## monoclinic HfO2 (P2_1/c, #14)
DD-r2SCANH with spin-orbit coupling results
theoretical band gap: 6.5 eV
expt.: band gap = 5.8 eV (monoclinic)